DFT results

Within r2SCAN+rVV10 shifted to the HSE06 gap, AgBF6Hg [P1, #1] is found to have a direct absorption onset at α = 1 μm⁻¹ of 4.26 eV, a computed onset energy in excess of the band gap E_g of 0.40 eV, a direct absorption onset at α = 10 μm⁻¹ of 5.59 eV, a 589 nm absorption coefficient due to k-conserving transitions of 0.00 per μm and a limiting efficiency of a 0.5-micrometre-thick solar cell based on the direct absorption spectrum of 0.0 %.